| crystal | space group | system | theory | remark | result |
|---|---|---|---|---|---|
| RhAg2Ga | P4/mmm, No. 123 | - | HSE06 | - | density of states within about 0.2 eV of the Fermi level 0.176 states/eV per atom; mean Fermi velocity 8.008 10⁵ m/s |
| Nb2Se3 | P2_1/m, No. 11 | - | LDA | - | density of states within about 0.2 eV of the Fermi level 0.417 states/eV per atom |
| AgAl5 | Pmmm, No. 47 | - | SCAN | - | density of states within about 0.2 eV of the Fermi level 0.357 states/eV per atom |
| In3Al2P4Sb | R3m, No. 160 | biaxially strained by +4.5% in the (0001) plane | LDA | - | density of states within about 0.2 eV of the Fermi level 0.034 states/eV per atom |
| RuPb | Pm-3m, No. 221 | - | r2SCAN-L | doubtful | density of states within about 0.2 eV of the Fermi level 0.295 states/eV per atom |
| Cu5Sn | R32, No. 155 | - | r2SCAN+SOC | - | density of states within about 0.2 eV of the Fermi level 0.276 states/eV per atom |
| Ta2Nb2Pt | Cm, No. 8 | uniaxial strain ε = +3.6% along [010] | PBEsol | - | density of states within about 0.2 eV of the Fermi level 0.802 states/eV per atom; energy relative to the unstrained cell 11.24 meV/atom; uniaxial stress, positive in tension 5.516 GPa |
| RhPtNiAl3 | P3m1, No. 156 | - | PBEsol | - | density of states within about 0.2 eV of the Fermi level 0.516 states/eV per atom; elastic constant C11 301.5 GPa; elastic constant C12 155.0 GPa; elastic constant C13 124.6 GPa; elastic constant C33 329.4 GPa; elastic constant C44 30.44 GPa |